Relaxed structures from a DFT study of the reaction N-H* + Ni(iPr-amd)2 → N-Ni(iPr-amd)* + HiPr-amd (first ligand exchange; iPr-amd = N,N'-diisopropylacetamidinato) on β-Si3N4(0001) with 6.0 NH2 and 6.0 NH per nm²

They can include metastable forms and reference structures, such as a clean host or a free molecule. Learned potentials proposed many of the starting structures, and made any amorphous part.

A slab (C16H79N73NiSi45), relaxed in r2SCAN+rVV10 with the first 60 atoms held:
214
Lattice="13.1581 0 0 -6.5791 11.3953 0 0 0 30" pbc="T T F"
H 10.907 0.976 6
H 6.859 1.361 6
H 1.971 1.461 6
H 4.328 4.775 6
H 0.28 5.159 6
H 8.55 5.26 6
H -2.251 8.573 6
H 6.859 8.958 6
H 1.971 9.058 6
H 4.546 1.866 6.36
H -0.657 2.727 6.36
H 9.269 3.005 6.359
H -2.033 5.664 6.36
H 5.922 6.525 6.36
H 2.689 6.803 6.359
H 4.546 9.463 6.36
H -0.657 10.323 6.36
H -3.89 10.602 6.359
N 8.772 0 7.197
Si 10.487 0.212 7.197
Si 7.731 1.379 7.197
Si 1.52 2.207 7.197
N -0.203 2.392 7.197
N 4.609 2.426 7.197
N 8.752 2.779 7.197
N 2.193 3.798 7.197
Si 3.908 4.011 7.197
Si 1.152 5.177 7.197
Si 8.099 6.006 7.197
N -1.97 6.225 7.197
N 6.376 6.191 7.197
N 2.173 6.577 7.197
N -4.386 7.597 7.197
Si -2.672 7.809 7.197
Si 7.731 8.975 7.197
Si 1.52 9.804 7.197
N -0.203 9.989 7.197
N 4.609 10.023 7.197
N -4.406 10.375 7.197
N 4.386 0 8.649
N 10.985 1.02 8.649
N 1.97 1.372 8.649
N 6.783 1.406 8.649
Si 5.059 1.591 8.649
Si -1.152 2.42 8.649
Si 9.251 3.586 8.649
N -2.193 3.799 8.649
N 4.406 4.818 8.649
N 0.203 5.205 8.649
N 8.549 5.171 8.649
Si -1.52 5.389 8.649
Si 5.427 6.218 8.649
Si 2.672 7.384 8.649
N 4.386 7.597 8.649
N -2.173 8.617 8.649
N 1.97 8.969 8.649
N 6.782 9.003 8.649
Si 5.059 9.188 8.649
Si -1.152 10.017 8.649
Si -3.908 11.183 8.649
N 8.771 0 10.125
Si 10.492 0.2 10.101
Si 7.738 1.39 10.102
Si 1.505 2.207 10.103
N -0.22 2.391 10.097
N 4.616 2.413 10.095
N 8.76 2.793 10.095
N 2.192 3.798 10.131
Si 3.913 3.998 10.1
Si 1.159 5.188 10.101
Si 8.086 6.006 10.102
N -1.962 6.211 10.095
N 6.361 6.19 10.095
N 2.181 6.589 10.094
N -4.385 7.597 10.132
Si -2.664 7.797 10.102
Si 7.739 8.987 10.101
Si 1.505 9.805 10.1
N -0.221 9.989 10.095
N 4.619 10.01 10.094
N -4.397 10.39 10.096
N 10.988 1 11.554
N 1.951 1.376 11.558
N 6.795 1.422 11.555
Si 5.077 1.591 11.559
Si -1.165 2.403 11.559
Si 9.246 3.6 11.557
N 4.407 4.805 11.552
N 0.214 5.215 11.555
N 8.534 5.175 11.557
Si -1.505 5.382 11.555
Si 5.415 6.208 11.556
Si 2.665 7.401 11.555
N -2.167 8.599 11.558
N 1.95 8.972 11.55
N 6.797 9.014 11.556
Si 5.077 9.184 11.556
Si -1.162 10.007 11.558
Si -3.91 11.2 11.557
N 4.387 0.003 11.654
N 10.965 3.796 11.652
N 4.386 7.598 11.651
N -0.163 2.404 12.945
N 4.564 2.463 12.938
N 8.748 2.731 12.94
N -2.015 6.247 12.939
N 6.422 6.216 12.939
N 2.168 6.525 12.936
N -0.16 10.01 12.943
N 4.569 10.051 12.938
N -4.402 10.321 12.939
Si 10.47 0.223 13.017
Si 7.723 1.364 13.021
Si 1.533 2.207 13.022
Si 3.888 4.032 13.012
Si 1.14 5.163 13.018
Si 8.117 6.003 13.02
Si -2.679 7.82 13.018
Si 7.729 8.957 13.017
Si 1.538 9.805 13.015
N 8.767 -0.001 13.159
N 2.185 3.798 13.184
N -4.383 7.593 13.189
H 4.162 1.83 13.628
H 9.501 2.687 13.625
H -0.511 3.067 13.636
H -2.43 5.614 13.621
H 2.924 6.48 13.619
H 6.084 6.897 13.62
H 4.133 9.416 13.608
H -3.647 10.28 13.623
H -0.481 10.708 13.614
N 10.878 1.111 14.434
N 6.729 1.287 14.425
N 2.103 1.381 14.431
N 4.313 4.954 14.412
N 0.142 5.099 14.43
N 8.676 5.174 14.437
N -2.234 8.718 14.43
N 6.726 8.894 14.423
N 2.123 8.993 14.412
H 5.296 5.151 14.541
H -1.257 8.948 14.547
H 6.061 9.646 14.536
H 1.794 0.432 14.585
H 11.845 1.3 14.644
H 6.091 2.053 14.587
H 8.354 4.228 14.588
H -0.522 5.848 14.566
H 1.835 8.043 14.592
H 2.194 9.558 15.249
H 10.327 0.898 15.256
H 7.199 1.014 15.282
H 2.091 1.925 15.282
H 3.903 4.601 15.266
H 0.635 4.874 15.283
H 8.611 5.727 15.282
H -2.656 8.393 15.289
H 7.218 8.701 15.284
H 4.855 0.053 15.724
H 11.226 3.305 15.98
H 4.492 9.42 16.082
H -0.382 2.67 16.528
H 6.411 4.448 16.502
H 5.326 3.07 16.657
H 0.319 8.125 16.681
C 4.573 0.051 16.777
H -3.06 11.167 16.85
C -1.352 3.047 16.866
H 3.811 8.022 16.896
C 4.353 8.956 17.058
H -1.281 9.485 17.118
H 11.352 1.015 17.225
H 4.685 1.067 17.158
C 5.744 3.926 17.192
H -1.153 3.958 17.435
N 2.404 10.47 17.424
H 4.929 4.602 17.463
H 1.861 7.839 17.483
C 0.937 8.405 17.538
H 5.336 8.703 17.464
C 1.2 9.882 17.501
N 0.266 10.812 17.475
C -1.147 10.476 17.572
Ni 8.208 0.784 17.682
N 9.656 2.013 17.696
C 11.106 1.966 17.707
H 8.701 5.143 17.805
C 8.863 3.019 18.042
C 3.628 9.914 18.002
N 7.608 2.594 18.06
H 4.286 10.778 18.116
H 10.334 4.581 18.172
C 6.506 3.458 18.429
C 9.283 4.42 18.38
H 0.397 8.119 18.443
H 6.913 4.349 18.923
H 5.103 1.913 18.978
C -1.59 10.379 19.033
H -0.41 1.769 19.119
C 11.666 1.917 19.13
H -2.65 10.124 19.099
C 5.583 2.779 19.431
H 9.103 4.625 19.438
H 2.87 8.403 19.394
C 3.439 9.334 19.405
H -1.431 11.328 19.544
H -1.019 9.617 19.568
H 11.207 1.105 19.697
H 11.458 2.854 19.654
H 4.801 3.467 19.76
H 4.41 9.121 19.859
H 2.913 10.049 20.041
H 6.142 2.44 20.305

A slab (C16H79N73NiSi45), relaxed in r2SCAN+rVV10 with the first 60 atoms held:
214
Lattice="13.1581 0 0 -6.5791 11.3953 0 0 0 30" pbc="T T F"
H 10.907 0.976 6
H 6.859 1.361 6
H 1.971 1.461 6
H 4.328 4.775 6
H 0.28 5.159 6
H 8.55 5.26 6
H -2.251 8.573 6
H 6.859 8.958 6
H 1.971 9.058 6
H 4.546 1.866 6.36
H -0.657 2.727 6.36
H 9.269 3.005 6.359
H -2.033 5.664 6.36
H 5.922 6.525 6.36
H 2.689 6.803 6.359
H 4.546 9.463 6.36
H -0.657 10.323 6.36
H -3.89 10.602 6.359
N 8.772 0 7.197
Si 10.487 0.212 7.197
Si 7.731 1.379 7.197
Si 1.52 2.207 7.197
N -0.203 2.392 7.197
N 4.609 2.426 7.197
N 8.752 2.779 7.197
N 2.193 3.798 7.197
Si 3.908 4.011 7.197
Si 1.152 5.177 7.197
Si 8.099 6.006 7.197
N -1.97 6.225 7.197
N 6.376 6.191 7.197
N 2.173 6.577 7.197
N -4.386 7.597 7.197
Si -2.672 7.809 7.197
Si 7.731 8.975 7.197
Si 1.52 9.804 7.197
N -0.203 9.989 7.197
N 4.609 10.023 7.197
N -4.406 10.375 7.197
N 4.386 0 8.649
N 10.985 1.02 8.649
N 1.97 1.372 8.649
N 6.783 1.406 8.649
Si 5.059 1.591 8.649
Si -1.152 2.42 8.649
Si 9.251 3.586 8.649
N -2.193 3.799 8.649
N 4.406 4.818 8.649
N 0.203 5.205 8.649
N 8.549 5.171 8.649
Si -1.52 5.389 8.649
Si 5.427 6.218 8.649
Si 2.672 7.384 8.649
N 4.386 7.597 8.649
N -2.173 8.617 8.649
N 1.97 8.969 8.649
N 6.782 9.003 8.649
Si 5.059 9.188 8.649
Si -1.152 10.017 8.649
Si -3.908 11.183 8.649
N 8.771 0 10.126
Si 10.492 0.2 10.1
Si 7.738 1.39 10.102
Si 1.505 2.207 10.103
N -0.219 2.391 10.096
N 4.616 2.413 10.095
N 8.759 2.793 10.094
N 2.192 3.798 10.13
Si 3.913 3.998 10.1
Si 1.159 5.188 10.102
Si 8.086 6.006 10.102
N -1.963 6.211 10.095
N 6.361 6.19 10.095
N 2.181 6.59 10.094
N -4.385 7.597 10.132
Si -2.665 7.797 10.101
Si 7.739 8.988 10.101
Si 1.505 9.806 10.1
N -0.22 9.989 10.096
N 4.619 10.01 10.094
N -4.397 10.39 10.096
N 10.988 1.001 11.554
N 1.951 1.377 11.559
N 6.795 1.422 11.556
Si 5.077 1.591 11.56
Si -1.164 2.404 11.559
Si 9.246 3.6 11.556
N 4.407 4.804 11.551
N 0.214 5.216 11.555
N 8.532 5.175 11.557
Si -1.505 5.381 11.554
Si 5.415 6.207 11.555
Si 2.666 7.402 11.555
N 4.386 7.598 11.649
N -2.168 8.599 11.557
N 1.951 8.973 11.552
N 6.797 9.015 11.556
Si 5.076 9.184 11.555
Si -1.163 10.006 11.559
Si -3.91 11.2 11.558
N 4.388 0.003 11.655
N 10.965 3.796 11.65
N -0.162 2.408 12.945
N 4.564 2.463 12.939
N 8.75 2.73 12.939
N -2.017 6.246 12.937
N 6.421 6.218 12.938
N 2.167 6.528 12.936
N -0.159 10.009 12.944
N 4.567 10.05 12.937
N -4.401 10.32 12.94
Si 10.471 0.223 13.015
Si 7.724 1.365 13.023
Si 1.534 2.209 13.023
Si 3.89 4.032 13.013
Si 1.141 5.165 13.018
Si 8.115 6.003 13.021
Si -2.681 7.818 13.015
Si 7.728 8.957 13.017
Si 1.538 9.806 13.016
N 8.768 0 13.162
N 2.186 3.8 13.184
N -4.385 7.592 13.186
H 4.164 1.831 13.63
H 9.505 2.682 13.622
H -0.509 3.074 13.634
H -2.433 5.612 13.619
H 2.92 6.488 13.623
H 6.084 6.9 13.617
H 4.141 9.416 13.614
H -3.645 10.276 13.622
H -0.487 10.7 13.62
N 10.881 1.115 14.431
N 6.733 1.295 14.431
N 2.102 1.381 14.432
N 4.319 4.955 14.411
N 0.144 5.101 14.431
N 8.671 5.175 14.437
N -2.239 8.715 14.426
N 6.726 8.894 14.424
N 2.117 8.991 14.422
H 5.302 5.153 14.534
H 6.062 9.646 14.547
H 1.795 0.43 14.574
H 11.854 1.3 14.625
H 6.103 2.067 14.598
H 8.354 4.226 14.588
H -0.523 5.849 14.563
H 1.788 8.053 14.595
H -1.261 8.937 14.553
H 10.366 0.846 15.26
H 7.205 1.018 15.286
H 2.068 1.92 15.286
H 3.911 4.605 15.267
H 0.643 4.891 15.283
H 8.617 5.724 15.284
H -2.672 8.392 15.28
H 7.219 8.694 15.284
H 2.133 9.564 15.258
H 4.901 0.137 15.749
H 10.822 3.218 15.836
H 4.425 9.375 16.086
H -0.727 3.072 16.535
H 5.912 4.297 16.689
H -3.073 10.934 16.652
C -2.059 11.327 16.749
H 4.989 2.801 16.754
C -1.771 3.3 16.764
H 5.007 10.878 16.809
H -1.244 9.392 16.885
C 4.719 9.847 17.025
H -1.8 4.34 17.096
H 1.817 7.834 17.072
H 0.069 8.029 17.212
H 4.467 0.871 17.297
C 5.309 3.663 17.342
H 5.596 9.322 17.413
C 1.196 9.831 17.54
C -1.179 10.318 17.469
N 2.382 10.448 17.509
N 0.222 10.721 17.474
H 11.263 1.34 17.563
C 1.026 8.34 17.623
H 4.423 4.227 17.651
Ni 8.092 0.757 17.762
N 9.427 2.138 17.846
C 10.868 2.323 17.83
H 8.035 5.129 17.871
C 3.575 9.788 18.028
N 7.312 2.493 18.138
C 8.513 3.056 18.128
H 9.757 4.807 18.103
H 3.342 8.728 18.184
C 8.759 4.511 18.405
C 6.131 3.223 18.551
H 1.07 8.003 18.661
H -2.74 9.72 18.856
C -1.686 10.009 18.878
H 4.949 1.499 19.1
H 6.453 4.133 19.072
H -0.629 2.637 19.19
C 11.437 2.679 19.208
H 10.769 0.032 19.291
H -1.117 9.194 19.329
C 3.963 10.367 19.385
H -2.009 3.69 19.501
H 8.647 4.722 19.472
H -1.583 10.881 19.525
C 5.313 2.419 19.552
H 4.842 9.858 19.789
H 4.451 2.994 19.897
H 11.078 1.993 19.976
H 3.142 10.264 20.098
H 5.922 2.151 20.416

A slab (C16H79N73NiSi45), relaxed in r2SCAN+rVV10 with the first 60 atoms held:
214
Lattice="13.1581 0 0 -6.5791 11.3953 0 0 0 30" pbc="T T F"
H 10.907 0.976 6
H 6.859 1.361 6
H 1.971 1.461 6
H 4.328 4.775 6
H 0.28 5.159 6
H 8.55 5.26 6
H -2.251 8.573 6
H 6.859 8.958 6
H 1.971 9.058 6
H 4.546 1.866 6.36
H -0.657 2.727 6.36
H 9.269 3.005 6.359
H -2.033 5.664 6.36
H 5.922 6.525 6.36
H 2.689 6.803 6.359
H 4.546 9.463 6.36
H -0.657 10.323 6.36
H -3.89 10.602 6.359
N 8.772 0 7.197
Si 10.487 0.212 7.197
Si 7.731 1.379 7.197
Si 1.52 2.207 7.197
N -0.203 2.392 7.197
N 4.609 2.426 7.197
N 8.752 2.779 7.197
N 2.193 3.798 7.197
Si 3.908 4.011 7.197
Si 1.152 5.177 7.197
Si 8.099 6.006 7.197
N -1.97 6.225 7.197
N 6.376 6.191 7.197
N 2.173 6.577 7.197
N -4.386 7.597 7.197
Si -2.672 7.809 7.197
Si 7.731 8.975 7.197
Si 1.52 9.804 7.197
N -0.203 9.989 7.197
N 4.609 10.023 7.197
N -4.406 10.375 7.197
N 4.386 0 8.649
N 10.985 1.02 8.649
N 1.97 1.372 8.649
N 6.783 1.406 8.649
Si 5.059 1.591 8.649
Si -1.152 2.42 8.649
Si 9.251 3.586 8.649
N -2.193 3.799 8.649
N 4.406 4.818 8.649
N 0.203 5.205 8.649
N 8.549 5.171 8.649
Si -1.52 5.389 8.649
Si 5.427 6.218 8.649
Si 2.672 7.384 8.649
N 4.386 7.597 8.649
N -2.173 8.617 8.649
N 1.97 8.969 8.649
N 6.782 9.003 8.649
Si 5.059 9.188 8.649
Si -1.152 10.017 8.649
Si -3.908 11.183 8.649
N 8.771 0 10.125
Si 10.492 0.2 10.1
Si 7.738 1.391 10.102
Si 1.505 2.207 10.102
N -0.22 2.392 10.096
N 4.617 2.413 10.095
N 8.76 2.793 10.095
N 2.192 3.797 10.131
Si 3.913 3.998 10.1
Si 1.159 5.188 10.102
Si 8.086 6.006 10.102
N -1.962 6.211 10.095
N 6.361 6.19 10.095
N 2.181 6.589 10.094
N -4.385 7.597 10.132
Si -2.664 7.797 10.102
Si 7.739 8.987 10.101
Si 1.505 9.806 10.099
N -0.22 9.989 10.095
N 4.619 10.01 10.094
N -4.397 10.39 10.096
N 1.952 8.972 11.549
N 10.988 1.002 11.553
N 1.95 1.377 11.559
N 6.796 1.421 11.556
Si 5.078 1.59 11.559
Si -1.165 2.405 11.558
Si 9.245 3.6 11.557
N 4.407 4.804 11.552
N 0.214 5.216 11.556
N 8.533 5.176 11.557
Si -1.505 5.383 11.556
Si 5.415 6.207 11.555
Si 2.667 7.401 11.554
N 4.386 7.597 11.649
N -2.168 8.599 11.558
N 6.797 9.014 11.556
Si 5.077 9.184 11.555
Si -1.162 10.005 11.559
Si -3.911 11.2 11.558
N 4.388 0.002 11.655
N 10.964 3.797 11.651
N -0.164 2.41 12.944
N 4.562 2.461 12.938
N 8.749 2.729 12.94
N -2.016 6.248 12.941
N 6.421 6.215 12.939
N 2.169 6.527 12.936
N -0.158 10.006 12.944
N 4.569 10.05 12.936
N -4.403 10.321 12.939
Si 10.473 0.223 13.014
Si 7.724 1.362 13.023
Si 1.532 2.209 13.021
Si 3.89 4.03 13.013
Si 1.142 5.164 13.019
Si 8.115 6.005 13.02
Si -2.681 7.821 13.019
Si 7.726 8.958 13.018
Si 1.541 9.805 13.011
N 2.187 3.799 13.183
N -4.384 7.594 13.188
N 2.191 11.393 13.16
H 4.153 1.828 13.624
H 9.505 2.68 13.622
H -0.511 3.075 13.633
H -2.433 5.614 13.621
H 2.921 6.49 13.624
H 6.078 6.888 13.624
H 4.142 9.416 13.612
H -3.648 10.278 13.622
H -0.48 10.706 13.613
N 10.88 1.113 14.433
N 6.728 1.283 14.422
N 2.097 1.381 14.43
N 4.32 4.941 14.42
N 0.146 5.1 14.433
N 8.673 5.173 14.434
N -2.238 8.722 14.431
N 6.725 8.894 14.426
N 2.125 8.991 14.415
H 1.791 0.43 14.575
H 11.852 1.302 14.624
H 6.07 2.03 14.584
H 8.35 4.226 14.577
H 5.303 5.123 14.562
H -0.525 5.844 14.564
H 1.795 8.055 14.598
H -1.261 8.95 14.551
H 6.063 9.646 14.552
H 2.142 9.572 15.245
H 10.378 0.815 15.26
H 7.149 0.954 15.284
H 2.069 1.92 15.284
H 3.895 4.585 15.265
H 0.647 4.895 15.286
H 8.612 5.72 15.282
H -2.665 8.399 15.288
H 7.221 8.694 15.284
H 4.703 0.145 15.705
H 10.491 3.191 16.005
H 4.377 9.412 16.068
H -0.957 3.138 16.399
H 5.485 3.058 16.654
H 6.616 4.404 16.667
C 4.486 0.204 16.772
C 11.205 3.294 16.822
H 0.016 8.307 16.795
H 5.016 10.863 16.848
H -3.146 11.349 16.92
C 4.662 9.846 17.028
H 4.639 1.235 17.09
H 1.708 7.971 17.138
H -1.378 9.649 17.136
C 5.817 3.92 17.234
H -1.989 4.322 17.186
H 4.984 4.624 17.32
H 5.495 9.264 17.432
C 1.124 10.02 17.442
N 0.202 10.968 17.387
H 11.23 1.294 17.526
C 0.843 8.544 17.465
N 2.343 10.571 17.464
C -1.208 10.647 17.558
Ni 8.125 0.881 17.891
C 10.941 2.268 17.93
H 8.684 5.155 17.979
C 3.484 9.825 17.993
H 3.189 8.776 18.11
N 9.541 2.099 18.296
N 7.442 2.593 18.53
C 8.679 3.078 18.536
H 0.567 8.208 18.468
C 6.302 3.488 18.616
H -0.266 2.469 18.845
C 9.022 4.516 18.798
H 4.717 2.044 18.949
H 10.09 4.651 18.92
C -1.569 10.585 19.043
C -1.316 2.523 19.143
H 6.63 4.394 19.14
H -2.639 10.414 19.181
H 4.134 11.386 19.341
C 5.173 2.897 19.448
C 3.859 10.334 19.382
H 5.282 0.121 19.538
H -1.026 9.778 19.54
H -1.488 3.512 19.572
H 4.393 3.645 19.611
H 8.529 4.862 19.708
H 4.7 9.765 19.786
H 11.668 1.787 19.928
H 3.013 10.242 20.066
H 5.544 2.566 20.419

A slab (C16H79N73NiSi45, net moment 2 μB), relaxed in r2SCAN+rVV10 with the first 60 atoms held:
214
Lattice="13.1581 0 0 -6.5791 11.3953 0 0 0 30" pbc="T T F"
H 10.907 0.976 6
H 6.859 1.361 6
H 1.971 1.461 6
H 4.328 4.775 6
H 0.28 5.159 6
H 8.55 5.26 6
H -2.251 8.573 6
H 6.859 8.958 6
H 1.971 9.058 6
H 4.546 1.866 6.36
H -0.657 2.727 6.36
H 9.268 3.005 6.359
H -2.033 5.664 6.36
H 5.922 6.525 6.36
H 2.69 6.803 6.359
H 4.546 9.463 6.36
H -0.657 10.323 6.36
H -3.89 10.602 6.359
N 8.772 0 7.197
Si 10.487 0.212 7.197
Si 7.731 1.378 7.197
Si 1.52 2.207 7.197
N -0.203 2.392 7.197
N 4.609 2.426 7.197
N 8.752 2.779 7.197
N 2.193 3.798 7.197
Si 3.908 4.011 7.197
Si 1.152 5.177 7.197
Si 8.099 6.006 7.197
N -1.97 6.225 7.197
N 6.376 6.19 7.197
N 2.173 6.577 7.197
N -4.386 7.597 7.197
Si -2.672 7.809 7.197
Si 7.731 8.975 7.197
Si 1.52 9.804 7.197
N -0.203 9.989 7.197
N 4.609 10.023 7.197
N -4.406 10.375 7.197
N 4.386 0 8.649
N 10.985 1.02 8.649
N 1.97 1.372 8.649
N 6.782 1.406 8.649
Si 5.059 1.591 8.649
Si -1.152 2.42 8.649
Si 9.251 3.586 8.649
N -2.193 3.798 8.649
N 4.406 4.818 8.649
N 0.203 5.205 8.649
N 8.549 5.171 8.649
Si -1.52 5.39 8.649
Si 5.427 6.218 8.649
Si 2.672 7.384 8.649
N 4.386 7.597 8.649
N -2.173 8.617 8.649
N 1.97 8.969 8.649
N 6.782 9.003 8.649
Si 5.059 9.188 8.649
Si -1.152 10.017 8.649
Si -3.908 11.183 8.649
N 8.772 0 10.127
Si 10.493 0.2 10.102
Si 7.739 1.39 10.099
Si 1.506 2.208 10.102
N -0.219 2.393 10.095
N 4.615 2.413 10.094
N 8.76 2.793 10.095
N 2.192 3.799 10.132
Si 3.913 3.999 10.102
Si 1.158 5.189 10.103
Si 8.085 6.007 10.102
N -1.962 6.211 10.096
N 6.359 6.19 10.096
N 2.182 6.59 10.097
N -4.387 7.597 10.131
Si -2.665 7.797 10.102
Si 7.738 8.988 10.102
Si 1.506 9.805 10.102
N -0.219 9.987 10.094
N 4.617 10.009 10.095
N -4.399 10.389 10.095
N 6.793 1.421 11.549
N 10.991 1.003 11.554
N 1.952 1.377 11.557
Si 5.075 1.585 11.553
Si -1.164 2.408 11.557
Si 9.245 3.602 11.558
N 4.411 4.8 11.558
N 0.217 5.22 11.56
N 8.531 5.176 11.557
Si -1.504 5.386 11.559
Si 5.415 6.207 11.557
Si 2.667 7.401 11.559
N -2.169 8.598 11.557
N 1.952 8.972 11.556
N 6.795 9.018 11.557
Si 5.075 9.185 11.558
Si -1.164 10.003 11.555
Si -3.911 11.199 11.555
N -2.193 11.394 11.646
N -2.194 3.799 11.652
N 4.386 7.597 11.651
N -0.156 2.425 12.938
N 4.563 2.447 12.937
N 8.746 2.729 12.941
N 6.42 6.22 12.941
N -2.017 6.251 12.941
N 2.175 6.527 12.945
N -0.161 10.012 12.938
N 4.562 10.05 12.939
N -4.402 10.324 12.938
Si 10.472 0.228 13.017
Si 7.721 1.361 13.01
Si 1.538 2.209 13.02
Si 3.899 4.019 13.017
Si 1.146 5.163 13.024
Si 8.116 6.012 13.017
Si -2.682 7.824 13.022
Si 7.725 8.964 13.018
Si 1.535 9.809 13.016
N 8.769 0.001 13.163
N 2.194 3.799 13.187
N -4.387 7.599 13.184
H 4.149 1.814 13.62
H 9.509 2.664 13.617
H -0.493 3.106 13.619
H -2.429 5.619 13.627
H 2.926 6.491 13.633
H 6.082 6.903 13.619
H 4.142 9.42 13.621
H -3.647 10.28 13.621
H -0.497 10.698 13.613
N 10.905 1.138 14.416
N 6.729 1.259 14.416
N 2.096 1.375 14.43
N 4.353 4.906 14.433
N 0.146 5.093 14.436
N 8.669 5.174 14.428
N -2.242 8.725 14.43
N 6.727 8.895 14.425
N 2.094 8.999 14.437
H 11.883 1.365 14.523
H 8.357 4.218 14.529
H 5.339 5.1 14.544
H 1.777 0.425 14.557
H 6.058 1.99 14.601
H -0.514 5.848 14.566
H 1.78 8.051 14.587
H -1.263 8.929 14.566
H 6.051 9.631 14.568
H 7.229 0.962 15.244
H 10.499 0.827 15.291
H 2.001 1.908 15.284
H 3.951 4.539 15.286
H 0.657 4.907 15.288
H 8.552 5.694 15.287
H -2.675 8.405 15.286
H 7.212 8.662 15.28
H 2.016 9.555 15.281
H 4.156 8.432 16.039
H -0.122 10.35 16.146
H 4.767 6.798 16.252
H 7.602 2.838 16.486
H 12.698 0.794 16.573
H 11.247 2.813 16.626
H 9.218 3.524 16.722
C 4.595 7.745 16.767
H 1.801 7.657 16.873
H 2.471 6.024 17.018
H 5.554 8.155 17.091
H 6.356 1.21 17.17
C 8.456 2.879 17.161
C -0.312 10.466 17.215
C -0.472 1.458 17.439
C 9.004 1.509 17.422
H 0.366 2.154 17.357
H -1.39 10.413 17.376
N 8.266 0.401 17.49
C 11.365 2.211 17.54
C 2.325 6.972 17.543
N 10.291 1.237 17.615
C 6.834 0.39 17.725
H 0.166 9.635 17.743
C 3.665 7.578 17.962
H 8.121 3.336 18.097
Ni 3.287 10.775 18.181
H -0.323 0.847 18.335
H 1.684 6.797 18.411
H -0.957 3.881 18.644
N 3.478 8.872 18.583
C -1.767 3.155 18.744
H 4.145 6.893 18.674
H 10.455 3.706 18.845
C 6.517 0.575 19.208
H 5.438 0.55 19.382
H 6.904 1.527 19.577
H 11.551 2.587 19.663
H 0.409 11.171 19.783
C 3.458 9.092 19.897
N 3.199 10.362 20.169
H 11.942 0.485 20.712
H 9.544 1.536 20.677
H 3.148 7.12 20.676
H 4.768 7.752 20.939
C 3.709 8.023 20.92
C 3.528 10.996 21.428
C 9.337 0.908 21.547
H 5.591 10.303 21.476
C 5.035 11.242 21.537
H 8.263 0.725 21.584
H 3.423 8.354 21.916
H 3.226 10.348 22.265
H 9.63 1.452 22.447
H 11.872 0.339 22.477
